First-principles data

Crystal  Symmetry  Theory  Remark  Calculated energy gap [eV]
Dy3CoO6 (dysprosium cobalt oxide)  Cmc21, #36  DFT-HSE06  4f levels left out  3.26
Cu2ZnSiTe2S2  P1  HSE06+D3  -  2.25